With SevenNet-l3i5 (machine-learned potential), we obtain for SrMg₂N₂ (#99) a volume per atom of 16.9 Å³ per atom.